DFT results

DFT-r2SCAN gives interstitial H in Dy₆Ni₁₆Si₇ (Fm3̄m) (remark: 4f moments left out) a binding energy of a single interstitial H atom of 1.38 eV, a volume occupied by a single inserted H atom of -0.9 Å3 and a M_tot(host cell + one H atom) − M_tot(host cell) of 0.00 Bohr magnetons.
r²SCAN+U+rVV10 gives the (011̄2) face of WTeO₆ (R3̄) (remark: about 0.5 eV more on a face of like energy) an ionisation energy I at the semilocal level of 8.77 eV and a semilocal electron affinity χ = E_vac − E_C of 6.20 eV.
DFT-r2SCAN predicts that the (211) surface of ZnTa2O6 (Pbcn) has a γ_surf of 1.1 J/m^2.
r²SCAN+rVV10 predicts that the (001) face of BiVWO₇ (P1̄) has an ionisation energy I at the semilocal level of 9.40 eV and a semilocal electron affinity χ = E_vac − E_C of 7.13 eV.